Calculated properties

free-standing HfO2 slab (parent phase: polar orthorhombic Pca21, orientation: (001), cation layers: 6), polar axis along c, 1×2 supercell (52 Å²) with 2 OH⁻ adsorbed on the positive surface and 2 H⁺ on the negative surface, 2 Dy substituting for Hf and 1 oxygen vacancy, dopants in the outermost cation layer of the positive polar surface by r2SCAN+rVV10 (remark: this method missed its lab check; includes a lasting rearrangement of the host; the doped film is only metastable with the dopants in the middle) → segregation energy from the film's middle (negative if favorable) -0.189 eV per Dy